First-principles data

With r²SCAN+D3(BJ), we obtain for a F-for-O substitution (site 3 of 3) in rhombohedral CuInO₃ (R3m, rhombohedral) (1 of 21 replaced) (remark: doubtful: it includes the strain energy of another functional's geometry) a substitution energy E_sub of -1.3 eV. Calculations on a S-for-N substitution (site 5 of 8) in triclinic Cr₂N₄NbTi (P1, triclinic) (1 of 16 replaced) with DFT (r2SCAN) (remark: doubtful: it includes the strain energy of another functional's geometry) yield a substitution energy E_sub of 3.0 eV. Calculations on Pb substituting for Ga in Nb3GaC2 (P63/mmc) (1 in 8) with DFT (PBEsol) yield a substitution energy E_sub of 1.3 eV. Calculations on a Bi-for-As substitution in monoclinic AsCuTe₃ (P2₁, monoclinic) (1 of 8 replaced) with DFT (PBEsol) yield a substitution energy E_sub of -0.4 eV. Calculations on an Al-for-Zn substitution (site 2 of 3) in orthorhombic Ca₂PdPt₃Zn₄ (C222, orthorhombic) (1 of 12 replaced) with PET-OMAD-S (machine-learned potential) yield a substitution energy E_sub of -0.8 eV. Calculations on Ni substituting for Ir in TiIrCuAl (F-43m) (1 in 8) with hybrid DFT (HSE06) (remark: doubtful: it includes the strain energy of another functional's geometry) yield a substitution energy E_sub of 1.1 eV. With DFT (PBEsol), we obtain for a C-for-N substitution in NbO-type NW (1 of 12 replaced) a substitution energy E_sub of 2.4 eV. With r²SCAN+rVV10, we obtain for a Cr-for-Cu substitution in chalcopyrite AlCuS₂ (I4̄2d, tetragonal) (1 of 10 replaced) a substitution energy E_sub of 0.4 eV. With mBEEF, we obtain for an In-for-Cd substitution (site 3 of 3) in monoclinic Cd₅MgTe₆ (P2, monoclinic) (1 of 10 replaced) (remark: doubtful: it includes the strain energy of another functional's geometry) a substitution energy E_sub of 0.9 eV. With DFT (PBEsol), we obtain for Ga substituting for Si in MgRuRhSi (F-43m) (1 in 8) a substitution energy E_sub of 1.0 eV. With hybrid DFT (HSE06), we obtain for a Cl-for-S substitution (site 1 of 2) in orthorhombic ordered Hg₀.₅Zn₀.₅S (Pna2₁, orthorhombic) (1 of 16 replaced) (remark: doubtful: it includes the strain energy of another functional's geometry) a substitution energy E_sub of 0.8 eV. Calculations on an Al-for-In substitution in triclinic In₄Pd₅Pt₄ (P1̄, triclinic) (1 of 8 replaced) with DFT (r2SCAN) yield a substitution energy E_sub of -0.7 eV.